First-principles data

The reaction HfCl4 → HfCl3* + Cl* at a full inhibitor layer of 1,2,4-triazole (bound by triazole + OH* → C2H2N3* + H2O; 4.2 per nm²), less one molecule per cell, on OH-terminated amorphous HfO2 (6.7 OH nm⁻²) (surface cell area 1.19 nm²) was studied in r2SCAN+rVV10 (remark: an unconfirmed saddle; one patch of a glass that a learned potential made), where its transition-state Hf-O distance of the reacting pairs, shorter of the two equals 2.07 angstrom, its longer forming-or-breaking Hf-O distance at the TS equals 3.37 angstrom, its transition-state Cl-Hf distance of the reacting pairs, shorter of the two equals 2.58 angstrom and its longer forming-or-breaking Cl-Hf distance at the TS equals 2.89 angstrom.